Crystal	System	Functional	Remark	Initial-state Ga 1s binding energy relative to the average for gallium in the defect-free film [eV]	ΔE_B(Ga 1s, initial state) with respect to the same site in the defect-free cell [eV]
amorphous ternary oxide containing gallium and zinc in a mole ratio of 1 to 1	Ga atom (bonded to 4 O; 3.38 Å from the defect) at interstitial H (charge +1; as a hydroxyl; nearest metals Ga at 2.4 Å, Zn at 2.7 Å, Ga at 2.8 Å, Zn at 2.8 Å and Ga at 3.4 Å)	r2SCAN	not checked against measurements; a learned potential made the glass; without the cell's charged background, about 0.2 eV higher per unit of positive charge; with the core hole its sign may differ	0.30	0.07
amorphous ternary oxide containing gallium and zinc in a mole ratio of 5 to 1	Ga atom (bonded to 5 O; 3.78 Å from the defect) at an O vacancy (charge +2; the missing O was bonded to 2 Ga and 1 Zn; nearest metals Ga at 1.6 Å, Ga at 2.4 Å, Zn at 2.8 Å, Ga at 3.4 Å and Ga at 3.6 Å)	r2SCAN	not checked against measurements; a learned potential made the glass; without the cell's charged background, about 0.2 eV higher per unit of positive charge; with the core hole its sign may differ	0.30	0.25
amorphous ternary oxide containing indium and gallium in a mole ratio of 1 to 5	Ga atom (bonded to 4 O; 2.69 Å from the defect) at an O vacancy with two H 4.2 and 7.2 Å away (charge +2; as one H on metal and a hydroxyl; the missing O was bonded to 3 Ga; the metals nearest to the vacant site are Ga at 1.9 Å, Ga at 2.2 Å, Ga at 2.3 Å, Ga at 3.0 Å and Ga at 3.0 Å)	r2SCAN	not checked against measurements; a learned potential made the glass; without the cell's charged background, about 0.2 eV higher per unit of positive charge; with the core hole its sign may differ	-0.18	-0.36
amorphous ternary oxide containing gallium and zinc in a mole ratio of 1 to 2	Ga atom (with a share of the trapped electrons; neighbours O at 1.83, 1.89 and 1.90 Å; nearest metal Zn at 2.58 Å; 1.59 Å from the defect) at an O vacancy (charge 0; the missing O was bonded to 1 Ga and 2 Zn; nearest metals Zn at 1.3 Å, Ga at 1.6 Å, Zn at 1.7 Å, Zn at 3.4 Å and Ga at 3.5 Å)	r2SCAN	not checked against measurements; a learned potential made the glass; with the core hole its sign may differ	0.02	0.50
amorphous ternary oxide containing indium and gallium in a mole ratio of 2 to 1	Ga atom (bonded to 6 O; 3.66 Å from the defect) at an O vacancy holding two H (charge 0; as two H on metals; the missing O was bonded to 2 In and 2 Ga; nearest metals Ga at 2.0 Å, Ga at 2.0 Å, In at 2.6 Å, In at 2.6 Å and Ga at 3.5 Å)	r2SCAN	not checked against measurements; a learned potential made the glass; with the core hole its sign may differ	-0.31	0.00
amorphous ternary oxide containing gallium and zinc in a mole ratio of 2 to 1	Ga atom (bonded to 4 O; 2.46 Å from the defect) at interstitial H (charge -1; as a hydroxyl; nearest metals Ga at 2.5 Å, Zn at 2.5 Å, Zn at 2.5 Å, Zn at 2.6 Å and Ga at 2.7 Å)	r2SCAN	not checked against measurements; a learned potential made the glass; metals trap two of the electrons; includes a lasting rearrangement of the glass; without the cell's charged background, about 0.2 eV higher per unit of positive charge; with the core hole its sign may differ	0.44	0.49
amorphous InGaZnO_x (In/Ga/Zn molar ratio 1/2/1)	Ga atom (bonded to 4 O; 2.22 Å from the defect) at interstitial H (charge -1; as a hydroxyl; nearest metals Ga at 2.2 Å, Zn at 2.4 Å, Zn at 2.5 Å, Ga at 2.5 Å and Zn at 2.6 Å)	r2SCAN	not checked against measurements; a learned potential made the glass; metals trap two of the electrons, and in HSE06 such forms are almost never as stable as charge +1; includes a lasting rearrangement of the glass; without the cell's charged background, about 0.2 eV higher per unit of positive charge; with the core hole its sign may differ	0.02	0.02
amorphous In-Ga oxide (In:Ga = 1:2)	Ga atom (bonded to 5 O; 2.70 Å from the defect) at interstitial H (charge +1; as a hydroxyl; nearest metals Ga at 2.2 Å, Ga at 2.4 Å, Ga at 2.7 Å, Ga at 2.7 Å and Ga at 2.8 Å)	r2SCAN	not checked against measurements; a learned potential made the glass; includes a lasting rearrangement of the glass; without the cell's charged background, about 0.2 eV higher per unit of positive charge; with the core hole its sign may differ	0.23	0.29